DFT results

r²SCAN gives Cr3BO6 in Pnma (remark: the magnetic order is undecided) a largest local moment of 2.31 μB, a net magnetization of 0.00 T and an E(lowest non-FM order) − E(FM) of -36 meV per magnetic atom.

r2SCAN+rVV10 predicts that NaSrSb in F-43m has a ρ of 3.52 g/cc, an E_hull (compound itself excluded from the hull) of 68 meV atom⁻¹ and an energy of cohesion of 2.92 eV/atom.

HSE06+D3 predicts that YTi₆S₁₃Cl in R3 has a ΔEf of -1.50 eV/atom.

RPBE gives RhSbSe (100) in P2₁3 a H adsorption energy (RPBE) of -0.02 eV.

r2SCAN+rVV10 gives LaYbAsTe in P4/mmm a V/N of 29.9 Å³ per atom.

r²SCAN gives Zr₂NbC₃ in Fddd a bulk modulus B of 258 GPa.

r²SCAN predicts that a neutral missing tin atom in Ti₂₅Pd₂₇Sn₂₆ in R3 has a change in total cell magnetization due to one vacancy of 0.00 μB.

r2SCAN+rVV10 gives GeSi15C16 in P3m1 a bulk modulus B of 227 GPa.

r²SCAN predicts that half-Heusler NbRuSb (111) in F4̄3m (remark: may be polar) has a surface energy of 1.98 J/m².

r²SCAN gives Mn₄PbGe in P4/nmm a largest local moment of 3.84 μB, a net magnetization of 0.08 T, a modulus of the electron spin polarization P(EF) of 15 % and an E(lowest non-FM order) − E(FM) of -123.5 meV per magnetic atom.

r²SCAN gives NaY₂S₃ in P6₃/mmc a net magnetic moment μ of 0.00 μ_B/atom.

HSE predicts that Ac₄O₅Te in P3̄m1 has a calculated smallest valence-to-conduction band separation at the same k-point of 1.95 eV and a calculated fundamental gap including spin–orbit effects of 1.64 eV.

r2SCAN+rVV10, against HSE06's band edges predicts that hydrogen in an interstitial position in InAl₇Sb₈ in Pmn2₁ has a donor transition level below the conduction band minimum of 1.16 eV, an acceptor level above the VBM of 0.21 eV, a trap depth of the deepest defect level, relative to the nearest band edge of 0.21 eV and a formation energy of H_i⁺ at the VBM of 1.65 eV.

r²SCAN predicts that LaWO₄ in Cmcm (nonmagnetic calculation) has a ρ of 7.75 g/cc, an energy of cohesion of 6.84 eV/atom and an electronic DOS g(EF) of 0.222 per eV per atom.

HSE gives PbSiO₄ in I4₁/amd a calculated smallest valence-to-conduction band separation at the same k-point of 2.04 eV and a calculated fundamental gap including spin–orbit effects of 2.07 eV.

r2SCAN+rVV10 predicts that Cd₃Si₂Se₆ in P3̄1c has a ρ of 5.41 g/cc, an E_hull (compound itself excluded from the hull) of 23 meV atom⁻¹ and an energy of cohesion of 3.30 eV/atom.